hexagonal AlN (10-10) with a high-temperature hexagonal BaAl2O4 (0001) overlayer / r²SCAN+rVV10 with HSE06 band edges / valence band discontinuity ΔEv (positive if higher in the film): -1.08 eV / conduction band discontinuity ΔEc (positive if higher in the film): -1.09 eV
TaNi2/AlP (110) interface / r2SCAN / interface energy E_int: 1.01 J m⁻²
tetragonal Nb5Se4 (110)/cubic In2O3 (110) contact / r²SCAN+rVV10 with HSE06 band edges (remark: this method failed a lab check: a barrier's change between two metals on one substrate) / Ec − EF at the interface: -0.25 eV / EF − Ev at the interface: 2.85 eV
In(101) on BeAl2O4(100) (olivine structure) / r²SCAN+rVV10 / metal–substrate distance: 2.19 angstrom
crystalline MoZrC2 in contact with HfO2 / r²SCAN with HSE06 band edges (remark: a learned potential made the glass; doubtful) / EF − Ev at the interface: 3.604 eV
cubic HfO2 (110)/cubic BeS (110) stack / r²SCAN+rVV10 / work per unit area to separate the interface into two free surfaces: 2.16 J m⁻² / d_min (film–substrate): 1.60 angstrom / interface dipole (ID): -4.23 eV
Si0.8Zn0.2O1.8 on a 4H-SiC substrate / dielectric-dependent PBE0 (remark: a learned potential made the glass) / calculated electronic band gap of the insulating layer: 8.280 eV
monolayer InSe on Y(0001) / r²SCAN+rVV10 (remark: the sheet didn't stay whole) / ideal work of separation (unrelaxed): 5.171 J m⁻² / interlayer spacing at the contact: 1.596 angstrom / WF of the contact: 3.326 eV / vacuum level with the sheet relative to that without it: 1.814 eV
tetragonal CdSnP2 (110) with a cubic ZnSe (110) overlayer / r²SCAN+rVV10 with dielectric-dependent hybrid r²SCAN band edges (remark: not checked against measurements) / valence band discontinuity ΔEv (positive if higher in the film): -0.67 eV / conduction band discontinuity ΔEc (positive if higher in the film): 0.79 eV
half-Heusler NbFeSb (110)/tetragonal LaOF (100) stack / r²SCAN+rVV10 / work per unit area to separate the interface into two free surfaces: 1.72 J m⁻² / d_min (film–substrate): 2.00 angstrom / interface dipole (ID): 2.23 eV
rhombohedral Pd20Te7 (11-20)/monoclinic Ta2O5 (110) stack / r²SCAN+rVV10 / d_min (film–substrate): 2.18 angstrom / interface dipole (ID): 0.13 eV
Bi (0001)/1L GaS / r²SCAN+rVV10 with HSE06 band edges (remark: this method failed a lab check: a barrier's change between two contacts, against spectra) / Ec − EF at the interface: 0.422 eV / EF − Ev at the interface: 2.852 eV